DFT results

Task: estimate the DFT-PBEsol result for PdNiSi (P3m1).
Answer: electronic DOS in a window of about ±0.2 eV centered on the Fermi energy 0.499 states/eV per atom

Task: estimate the DFT (LDA) result for a (100) film of Al2Cu (about 13 Å thick, with Ni for the outermost Cu) (remark: doubtful).
Answer: electronic DOS in a window of about ±0.2 eV centered on the Fermi energy 0.423 states/eV per atom

Q: What does DFT-PBE give for the (0001) surface of δ-Al₃Ni₂ (14.7 Å thick film)?
A: The electronic DOS in a window of about ±0.2 eV centered on the Fermi energy is 0.267 states/eV per atom.

Task: estimate the DFT-PBEsol result for TiSnS2Se2 (C2/m).
Answer: electronic DOS in a window of about ±0.2 eV centered on the Fermi energy 0.300 states/eV per atom

Q: What does DFT (r2SCAN) give for the (100) surface of YTiGe (P4/nmm) (6.0 Å thick film)?
A: The electronic DOS in a window of about ±0.2 eV centered on the Fermi energy is 1.353 states/eV per atom.

Q: What does DFT-PBE give for the (10-10) surface of V₂AlC MAX phase (10.1 Å thick film)?
A: The electronic DOS in a window of about ±0.2 eV centered on the Fermi energy is 0.802 states/eV per atom.

Q: What does DFT (LDA) give for the (100) surface of orthorhombic PtSi (Pnma) (8.4 Å thick film)?
A: The electronic DOS in a window of about ±0.2 eV centered on the Fermi energy is 0.361 states/eV per atom.

Task: estimate the DFT (LDA) result for the (10-10) surface of L11 NiCu (R-3m) (4.3 Å film).
Answer: electronic DOS in a window of about ±0.2 eV centered on the Fermi energy 1.348 states/eV per atom

Q: What does DFT (LDA) give for TiAl₂ (Cmmm)?
A: The electronic DOS in a window of about ±0.2 eV centered on the Fermi energy is 0.426 states/eV per atom.

Task: estimate the DFT-PBE result for TiNiAl₄ (Amm2).
Answer: electronic DOS in a window of about ±0.2 eV centered on the Fermi energy 0.539 states/eV per atom

Task: estimate the DFT (r2SCAN) result for MoP (P-6m2).
Answer: electronic DOS in a window of about ±0.2 eV centered on the Fermi energy 0.359 states/eV per atom and average vF 6.560 10⁵ m/s

Q: What does DFT (r2SCAN) give for the (010) surface of PdNiSi₂ (P2₁/m) (3.4 Å thick film)?
A: The electronic DOS in a window of about ±0.2 eV centered on the Fermi energy is 0.466 states/eV per atom.

Q: What does DFT-PBEsol give for the (110) surface of MoPt2-type VNi₂ (8.1 Å thick film)?
A: The electronic DOS in a window of about ±0.2 eV centered on the Fermi energy is 1.215 states/eV per atom.

Task: estimate the DFT (LDA) result for the (10-10) surface of NiAs-type CrTe (7.0 Å thick film).
Answer: electronic DOS in a window of about ±0.2 eV centered on the Fermi energy 0.586 states/eV per atom, degree of spin polarisation around EF 18.79 % and largest local magnetic moment (spin contribution) 3.746 Bohr magnetons

Q: What does DFT-PBEsol give for the (11-20) surface of ω-Ti (6.8 Å thick film)?
A: The electronic DOS in a window of about ±0.2 eV centered on the Fermi energy is 1.892 states/eV per atom.

Q: What does DFT-PBE give for the (0001) surface of hcp Mn (P6₃/mmc) (8.0 Å thick film) (remark: doubtful)?
A: The electronic DOS in a window of about ±0.2 eV centered on the Fermi energy is 1.059 states/eV per atom.

Q: What does DFT-PBEsol give for the (110) surface of AgCuAl₂ (P4mm) (6.0 Å thick film)?
A: The electronic DOS in a window of about ±0.2 eV centered on the Fermi energy is 0.383 states/eV per atom.

Q: What does revPBE+D3(BJ) give for SrCu₂Ga (R-3m)?
A: The electronic DOS in a window of about ±0.2 eV centered on the Fermi energy is 0.465 states/eV per atom and the average vF is 6.437 10⁵ m/s.

Q: What does DFT-PBEsol give for the (101) surface of LaMn2Si2 (I4/mmm) (7.4 Å film)?
A: The electronic DOS in a window of about ±0.2 eV centered on the Fermi energy is 0.855 states/eV per atom, the degree of spin polarisation around EF is -5.84 % and the largest local magnetic moment (spin contribution) is 2.580 Bohr magnetons.

Q: What does DFT-PBE give for TiNbMo₂ (Imm2)?
A: The electronic DOS in a window of about ±0.2 eV centered on the Fermi energy is 0.884 states/eV per atom, the average vF is 4.145 10⁵ m/s, the GH is 66.11 GPa, the Hill-averaged Young's modulus is 177.8 GPa, the Poisson's ratio (Hill) is 0.345 and the isotropic aggregate VP is 5.765 km s⁻¹.

Q: What does DFT-PBEsol give for the (100) surface of CrB-type ScSi (Cmcm) (7.9 Å thick film)?
A: The electronic DOS in a window of about ±0.2 eV centered on the Fermi energy is 0.956 states/eV per atom.

Q: What does DFT (r2SCAN) give for the (001) surface of MnP-type NiSi (8.4 Å thick film)?
A: The electronic DOS in a window of about ±0.2 eV centered on the Fermi energy is 0.420 states/eV per atom.

Q: What does DFT (LDA) give for a slab model of the (100) surface of NbV (t ≈ 8 Å, outermost V atoms replaced with Ta) (remark: doubtful)?
A: The electronic DOS in a window of about ±0.2 eV centered on the Fermi energy is 1.115 states/eV per atom.

Task: estimate the DFT-PBE result for RuCuAl₄ (I422).
Answer: electronic DOS in a window of about ±0.2 eV centered on the Fermi energy 0.509 states/eV per atom